DFT results

[PBEsol] RuRhAl₂ (P4/mmm): volume per atom = 13.1 Å³ per atom